Q: What does DFT-r2SCAN give for cleavage on the (110) plane of BeSe (F-43m) (cut between atomic planes 1.83 Å apart, with Be and Se outermost on both sides)?
A: The traction at a rigid opening displacement of 1.05 Å is 11.1 GPa, the traction at a rigid opening displacement of 1.4 Å is 7.14 GPa, the traction at a rigid opening displacement of 1.9 Å is 3.52 GPa, the traction at a rigid opening displacement of 2.6 Å is 1.27 GPa and the traction at a rigid opening displacement of 3.6 Å is 0.30 GPa.

Q: What does DFT-PBEsol give for cleavage through a sheet of Cr on Co sites in the (0001) plane of Co (P63/mmc) (4.78 Cr per nm² or 1 per 4 primitive cells of the plane, neutral cell, cut between atomic planes 1.98 Å apart)?
A: The traction at a rigid opening displacement of 2.2 Å is 6.59 GPa.

Task: estimate the DFT-r2SCAN result for (10-10) cleavage with V replacing Ta atoms at the fracture plane in TaN (tantalum nitride) (P-6m2, #187) (WC-type lattice, V density 2.95 nm⁻² or 1 in 4 primitive plane cells, charge-neutral cell, cut between atomic layers 1.70 Å apart, exposing N on one side and Ta on the other) (remark: r2SCAN probably overstates the clean faces' magnetism).
Answer: traction at a rigid opening displacement of 2.2 Å 4.04 GPa

Task: estimate the DFT-r2SCAN result for (10-10) cleavage with Te replacing N atoms at the fracture plane in AlN (aluminum nitride) (P63mc, #186) (wurtzite phase, Te areal density 1.62 nm⁻², i.e. 1 per 4 in-plane primitive cells, no net charge, cleavage between atomic layers separated by 1.79 Å, mixed Al/N termination on each side).
Answer: traction at a rigid opening displacement of 0.25 Å 33.0 GPa, traction at a rigid opening displacement of 0.45 Å 38.0 GPa, traction at a rigid opening displacement of 0.65 Å 35.3 GPa, traction at a rigid opening displacement of 0.9 Å 28.0 GPa, traction at a rigid opening displacement of 1.4 Å 14.1 GPa and traction at a rigid opening displacement of 2.2 Å 3.98 GPa

Q: What does DFT-r2SCAN give for (110) cleavage with Al replacing Ni atoms at the fracture plane in NiAl (nickel monoaluminide) (Pm-3m, #221) (areal density 2.16 Al nm⁻² (1 in every 4 primitive cells of the plane), uncharged cell, interlayer spacing at the cut 2.02 Å, Ni and Al exposed on both surfaces)?
A: The traction at a rigid opening displacement of 2.2 Å is 3.13 GPa.